## La2Pd3Ge4Si in P-4m2, No. 115
r2SCAN results
plasma energy: 3.92 eV
rms electron group velocity at E_F: 5.43 ×10⁵ m/s
electrical resistivity times electron MFP: 18.7 ×10⁻¹⁶ Ω m²
minimum plasma frequency: 2.52 eV
largest principal value of ω_p: 4.45 eV
ρλ product along the best axis: 15.1 ×10⁻¹⁶ Ω m²

## La6MgZn in I4/mmm, No. 139
r2SCAN results
plasma energy: 2.88 eV
rms electron group velocity at E_F: 3.88 ×10⁵ m/s
electrical resistivity times electron MFP: 24.6 ×10⁻¹⁶ Ω m²
minimum plasma frequency: 1.53 eV
largest principal value of ω_p: 3.36 eV
ρλ product along the best axis: 18.2 ×10⁻¹⁶ Ω m²

## Sr2Rh7P6 in P-421m, No. 113
r2SCAN results
plasma energy: 2.26 eV
rms electron group velocity at E_F: 2.54 ×10⁵ m/s
electrical resistivity times electron MFP: 27.2 ×10⁻¹⁶ Ω m²
minimum plasma frequency: 1.51 eV
largest principal value of ω_p: 3.28 eV
ρλ product along the best axis: 12.9 ×10⁻¹⁶ Ω m²

## Rh5Si2B in Pbam, No. 55
r2SCAN results
plasma energy: 2.48 eV
rms electron group velocity at E_F: 2.84 ×10⁵ m/s
electrical resistivity times electron MFP: 24.9 ×10⁻¹⁶ Ω m²
minimum plasma frequency: 1.95 eV
largest principal value of ω_p: 2.82 eV
ρλ product along the best axis: 20.1 ×10⁻¹⁶ Ω m²

## YPt7Sb2P2 in I4/mmm
r2SCAN results
plasma energy: 3.83 eV
rms electron group velocity at E_F: 6.16 ×10⁵ m/s
electrical resistivity times electron MFP: 22.8 ×10⁻¹⁶ Ω m²
minimum plasma frequency: 3.33 eV
largest principal value of ω_p: 4.06 eV
ρλ product along the best axis: 20.4 ×10⁻¹⁶ Ω m²

## RhPdPtCu in P4mm, No. 99
r2SCAN results
plasma energy: 6.16 eV
rms electron group velocity at E_F: 5.91 ×10⁵ m/s
electrical resistivity times electron MFP: 8.83 ×10⁻¹⁶ Ω m²
minimum plasma frequency: 5.46 eV
largest principal value of ω_p: 6.48 eV
ρλ product along the best axis: 7.74 ×10⁻¹⁶ Ω m²

## Sc8As3PSe3 in R-3m, No. 166
r2SCAN results
plasma energy: 2.68 eV
rms electron group velocity at E_F: 3.26 ×10⁵ m/s
electrical resistivity times electron MFP: 25.4 ×10⁻¹⁶ Ω m²
minimum plasma frequency: 2.64 eV
largest principal value of ω_p: 2.76 eV
ρλ product along the best axis: 24.5 ×10⁻¹⁶ Ω m²

## YNiCu4 in P-6m2, No. 187
r2SCAN results
plasma energy: 4.68 eV
rms electron group velocity at E_F: 4.71 ×10⁵ m/s
electrical resistivity times electron MFP: 11.8 ×10⁻¹⁶ Ω m²
minimum plasma frequency: 3.94 eV
largest principal value of ω_p: 5.87 eV
ρλ product along the best axis: 8.35 ×10⁻¹⁶ Ω m²

## PbAl3(BO3)4 in R32, No. 155
r2SCAN results
plasma energy: 1.16 eV
rms electron group velocity at E_F: 2.03 ×10⁵ m/s
electrical resistivity times electron MFP: 85.7 ×10⁻¹⁶ Ω m²
minimum plasma frequency: 1.11 eV
largest principal value of ω_p: 1.18 eV
ρλ product along the best axis: 83.6 ×10⁻¹⁶ Ω m²

## Y4Sb3S in Cmmm, No. 65
r2SCAN+rVV10 results
plasma energy: 3.60 eV
rms electron group velocity at E_F: 7.50 ×10⁵ m/s
electrical resistivity times electron MFP: 28.5 ×10⁻¹⁶ Ω m²
minimum plasma frequency: 3.54 eV
largest principal value of ω_p: 3.65 eV
ρλ product along the best axis: 27.6 ×10⁻¹⁶ Ω m²

## CuAgIn4 in I4/mcm, No. 140
r2SCAN results
plasma energy: 6.24 eV
rms electron group velocity at E_F: 9.57 ×10⁵ m/s
electrical resistivity times electron MFP: 13.2 ×10⁻¹⁶ Ω m²
minimum plasma frequency: 6.09 eV
largest principal value of ω_p: 6.52 eV
ρλ product along the best axis: 12.7 ×10⁻¹⁶ Ω m²

## Na2YF6 in P-62m
r2SCAN results
plasma energy: 0.85 eV
rms electron group velocity at E_F: 0.61 ×10⁵ m/s
electrical resistivity times electron MFP: 45.4 ×10⁻¹⁶ Ω m²
minimum plasma frequency: 0.56 eV
largest principal value of ω_p: 1.24 eV
ρλ product along the best axis: 24.0 ×10⁻¹⁶ Ω m²

## Mn3Ti3S8 in R-3m, No. 166
r2SCAN results
plasma energy: 1.32 eV
rms electron group velocity at E_F: 2.03 ×10⁵ m/s
electrical resistivity times electron MFP: 61.6 ×10⁻¹⁶ Ω m²
minimum plasma frequency: 0.42 eV
largest principal value of ω_p: 1.58 eV
ρλ product along the best axis: 42.8 ×10⁻¹⁶ Ω m²

## Y6MgSe8 in Fm-3m
r2SCAN+rVV10 results
plasma energy: 4.49 eV
rms electron group velocity at E_F: 8.76 ×10⁵ m/s
electrical resistivity times electron MFP: 21.7 ×10⁻¹⁶ Ω m²

## La2YNi2 in Cmmm, No. 65
r2SCAN results
plasma energy: 3.12 eV
rms electron group velocity at E_F: 3.77 ×10⁵ m/s
electrical resistivity times electron MFP: 20.4 ×10⁻¹⁶ Ω m²
minimum plasma frequency: 2.22 eV
largest principal value of ω_p: 3.64 eV
ρλ product along the best axis: 15.8 ×10⁻¹⁶ Ω m²

## Zn2GaAl5 in Cmcm, No. 63
r2SCAN results
plasma energy: 7.45 eV
rms electron group velocity at E_F: 10.5 ×10⁵ m/s
electrical resistivity times electron MFP: 9.92 ×10⁻¹⁶ Ω m²
minimum plasma frequency: 6.68 eV
largest principal value of ω_p: 8.01 eV
ρλ product along the best axis: 8.55 ×10⁻¹⁶ Ω m²